compound; method; remark; ε(0)
a-Sn–Zn–Hf–Ga–O (21 at.% Sn, 8.8 at.% Zn, 4 at.% Hf, 2.9 at.% Ga and 63.2 at.% O); r2SCAN; a learned potential made the glass; 14.8
amorphous Si15S51Se34; r2SCAN; a learned potential made the glass; 5.21
a-In–Sn–Al–O (15.3 at.% In, 13.8 at.% Sn, 8.2 at.% Al and 62.8 at.% O); r2SCAN; a learned potential made the glass; 13.8
a-Al–Hf–O–N (32.2 at.% Al, 7.6 at.% Hf, 53.6 at.% O and 6.6 at.% N); r2SCAN; a learned potential made the glass; 10.6
amorphous Zr47Al32Hf21 oxynitride with 17% N; r2SCAN; a learned potential made the glass; 20.5
a-La–Ga–Nb–O (15.9 at.% La, 13.7 at.% Ga, 7.4 at.% Nb and 63 at.% O); r2SCAN; a learned potential made the glass; 18.8
a-GeTeSeS (atomic ratio Ge:Te:Se:S = 17:6:57:20); r2SCAN; a learned potential made the glass; 7.61
amorphous Ta67Zr26Al7 oxide; r2SCAN; a learned potential made the glass; 18.4
amorphous In56Zn36Ga8 oxide; r2SCAN; a learned potential made the glass; 15.3
a-Al–Hf–Ti–Ge–O (13.9 at.% Al, 9.6 at.% Hf, 9.3 at.% Ti, 2.9 at.% Ge and 64.3 at.% O); r2SCAN; a learned potential made the glass; 14.8
a-Sn–In–O (24.9 at.% Sn, 10.2 at.% In and 65 at.% O); r2SCAN; a learned potential made the glass; 15.9
a-Hf–Y–La–O–N (28.4 at.% Hf, 6.7 at.% Y, 2.2 at.% La, 47.6 at.% O and 15 at.% N); r2SCAN; a learned potential made the glass; 21.4